Calculated properties

crystal & symmetry & system & theory & remark & result \\
\hline
Ir & Fm-3m & in compression along [111], other stresses relaxed & GGA-PBEsol & past the first instability in r2SCAN & true compressive stress at 10% compression 84.4 GPa; true compressive stress at 12% compression 98.9 GPa; true compressive stress at 14% compression 106.9 GPa; true compressive stress at 14.6% compression 107.5 GPa; true compressive stress at 16% compression 105.6 GPa; true compressive stress at 18% compression 52.2 GPa \\
Os substitutional at the W site of freestanding single-layer 2H-WS$_2$ & - & - & r²SCAN+rVV10 & such values missed their lab check & (2+/+) CTL above the VBM -0.08 eV; (2+/+) CTL below the CBM 2.06 eV; charge-state transition energy E(+2/+1) on the absolute vacuum scale -6.04 eV; (+/0) CTL above the VBM 0.78 eV; (+/0) CTL below the CBM 1.19 eV; charge-state transition energy E(+1/0) on the absolute vacuum scale -5.17 eV \\
Al(CH$_3$)$_2$F adspecies on the Al termination of Al$_3$Ti(110) & - & - & rev-vdW-DF2 & this method missed its lab check on binding energies; some starts fell apart, so it may be short-lived & harmonic Gibbs free energy of adsorption at 10 Pa and 200 °C 0.00 eV; harmonic Gibbs free energy of adsorption at 10 Pa and 300 °C 0.27 eV; harmonic Gibbs free energy of adsorption at 10 Pa and 400 °C 0.54 eV \\
Si(100)-(2×1) with the dangling bond of every dimer atom saturated by one H & - & Cl atom (bonded to Si of the surface; one of 2 alike) of reacted Cl2 (split into 2 × Cl (on Si)), adsorbed at an areal density of 0.85/nm² & HSE06 ΔSCF on r²SCAN+rVV10 geometries & not checked against measurements; other products may be lower & chemical shift ΔE$_b$ of the chlorine 2p3/2 binding energy relative to chlorine bonded to chlorine in Cl$_2$ vapour -4.04 eV \\
isolated neutral Cr–Mn atom pair & - & pair energy minus the sum of the isolated-atom energies, lowest state found & scalar-relativistic MP2 & not checked against measurements; far from CCSD(T), as second order isn't enough & interaction energy at a separation of 1 Å 42.95 eV; interaction energy at a separation of 1.1 Å 17.42 eV; interaction energy at a separation of 1.2 Å 1.422 eV; interaction energy at a separation of 1.5 Å 5.180 eV; interaction energy at a separation of 1.6 Å -4.088 eV \\
the aqueous equilibrium [Ru(NH3)3(H2O)3]²⁺ ⇌ [Ru(NH3)3(OH)(H2O)2]⁺ + H⁺ & - & - & ωB97M-V/C-PCM//B3LYP-D4 with no outer waters and a literature proton hydration energy & the same calculation in ωB97M-V/SMD missed its lab check & acid dissociation constant (pKa) at 25 °C 13.0 \\
gas-phase abstraction Co(tmeda)Cl2 + H → Co(tmeda)Cl + HCl & - & tmeda: tetramethylethylenediamine & transition-state theory with Eckart tunneling on r²SCAN-D4//ωB97X-D3(BJ) & not checked against measurements; in ωB97M-V at 300 °C it's limited by collisions, so only an upper bound; overstated, as the saddle lies below the reactants & log₁₀ of the rate coefficient in cm³ molecule⁻¹ s⁻¹ at 100 °C in the high-pressure limit -8.7; log₁₀ of the rate coefficient in cm³ molecule⁻¹ s⁻¹ at 200 °C in the high-pressure limit -8.6; log₁₀ of the rate coefficient in cm³ molecule⁻¹ s⁻¹ at 300 °C in the high-pressure limit -8.6; log₁₀ of the rate coefficient in cm³ molecule⁻¹ s⁻¹ at 400 °C in the high-pressure limit -8.5 \\
pristine am-InGaZnO$_4$ surface & - & surface Zn atom (bonded to 3 O, and to F of the adsorbate; 1.7 Å below the adsorbate-free surface's top heavy atom) beside reacted CF2 (split into CF (on Ga and O) and F (on Ga and Zn)), adsorbed at an areal density of 0.86/nm² & r²SCAN on r²SCAN+rVV10 geometries & one small patch, and a learned potential made the glass; other products may be lower & Q$_{Bader}$ of Zn (ground state) 1.34 e; Zn Bader charge (core-hole state, incl. hole charge) 1.94 e \\
clean (0001)-oriented α-Al$_2$O$_3$ surface & - & surface Al atom (bonded to 3 O, and to N of the adsorbate; 0.3 Å above the adsorbate-free surface's top heavy atom; one of 3 alike) beside intact adsorbed W(NtBu)2(NMe2)2, adsorbed at an areal density of 0.73/nm² & r²SCAN ΔSCF on r²SCAN+rVV10 geometries & its lab check passed, but had no case like this; its calibration, in a metal, may not carry over & BE(Al 2p3/2) relative to E$_{vac}$ of the surface prior to adsorption (single-line experimental calibration) 78.18 eV \\
gaseous SiCl2(OSiH3)⁻ & - & singlet, anion of: dichloro(siloxo)silicon & ωB97X-D3(BJ) & - & zero-point energy E$_{ZP}$ 0.896 eV; smallest harmonic wavenumber 63 cm^-1; ω$_{max}$ (harmonic) 2251 cm^-1 \\
low quartz (SiO$_2$) & - & Se$_{\mathrm{O}}$ & DD-RSH-CAM & the host's gap may be too wide & (+/0) CTL above the VBM 4.03 eV; (+/0) CTL below the CBM 6.89 eV \\
(0001) face of bare cobalt & - & ordered monolayer of the phosphonic acid C11H25O3P (R-PO(OH)2 → RPO3H* + ½ H2, R = undecyl), grafting density 3.17 molecules/nm², 1 per simulation cell & optB88-vdW on rev-vdW-DF2 geometries & this kind of calculation missed its lab check; such changes were mostly too negative; noisy by about 0.05 eV & WF shift vs. uncoated substrate -0.97 eV \\